Simulation summary

rhombohedral Mg$_2$CuZn$_3$ (R$\bar{3}$m, no. 166), (01$\bar{1}$5) face
functional: r²SCAN
surface energy: 1.21 J/m2

monoclinic LiNb$_{12}$C$_9$O$_6$ (C2/m, no. 12)
functional: r²SCAN
density: 6.79 g/cm³
cohesive energy: 7.16 eV/atom
states at Fermi level: 0.145 per eV per atom